Computed values

ThAsN (P4/nmm); r²SCAN+rVV10; formation energy -1.53 eV per atom
CeCl2F6 (C2/m); r²SCAN+rVV10; formation energy -2.35 eV per atom
GaCsO2 (No. 46); DFT-r2SCAN; formation energy -1.97 eV per atom
Cd6Ga7Nb3O24 (R-3c); DFT-r2SCAN; magnetic moment 0.00 μB per atom